DFT results

| Crystal | Space group | Case | Method | Remark | Mean outward shift of the defect site's first shell of neighbours [Å] | Largest shift of a host atom [Å] |
|---|---|---|---|---|---|---|
| Zr4Au3In | P4/mmm | neutral In-on-Zr antisite, 32-atom cell | r2SCAN | - | 0.021 | 0.127 |
| Zr3Ni4Sb2As2 | Fmm2 | neutral Ni-on-Zr antisite (10-fold site), 33-atom cell | r2SCAN | - | -0.063 | 0.124 |
| Pt3SSe2Te3 | Cm | neutral Se vacancy (site 2 of 2), 27-atom cell | r2SCAN+rVV10 | - | 0.095 | 0.232 |
| Ba2Au3Sn4As | P-4m2 | neutral Ba vacancy, 30-atom cell | r2SCAN | - | -0.021 | 0.105 |
| FeMn3P2 | Pmc21 | neutral P vacancy (site 1 of 2), 24-atom cell | PBEsol | doubtful | -0.130 | 1.397 |
| ZrHfO4 | I41/a | neutral Zr vacancy, 24-atom cell | r2SCAN | - | 0.031 | 0.238 |
| SnCdSc2O6 | R3 | neutral Sn-on-Cd antisite defect, 40-atom cell | r2SCAN | - | 0.073 | 0.127 |
| Al3CuAg | I4mm | neutral Cu vacancy, 45-atom cell | r2SCAN | - | -0.030 | 0.143 |
| ZnMg7 | P3m1 | neutral Mg-on-Zn antisite defect, 72-atom cell | r2SCAN | - | 0.064 | 0.071 |
| CuPd2Hf | P4/mmm | neutral Pd vacancy, 32-atom cell | r2SCAN | - | -0.042 | 0.054 |
| Sn2NaKCl6 | R3 | neutral Na-on-Sn antisite defect (6-fold site), 30-atom cell | r2SCAN | - | -0.045 | 0.836 |
| Ga2SbBi | P-4m2 | neutral Sb-on-Bi antisite, 32-atom cell | r2SCAN | - | -0.059 | 0.060 |